* the reaction Ru(PhEt)* + O* → Ru* + cyclo[C(CH2CH3)CH(O)CHCHCHCH]* on Ru(10-15), PhEt: ethylbenzene: r²SCAN+rVV10//rev-vdW-DF2 (remark: the same calculation in rev-vdW-DF2 missed its lab check; the barrier may be too low, as DFT didn't follow the whole path; a much lower path may exist; only an estimate, as no saddle converged) activation energy Ea (reference: reactants adsorbed separately) 3.42 eV
* reaction Mo(N(CH3)2)4* + H* → Mo(N(CH3)2)3* + HN(CH3)2* on Mo(110) precovered with 4.6 H per nm², 1.75 nm² cell: optB88-vdW//rev-vdW-DF2 (remark: the same calculation in rev-vdW-DF2 missed its lab check on clean surfaces' barriers) activation energy Ea (reference: reactants adsorbed separately) 1.29 eV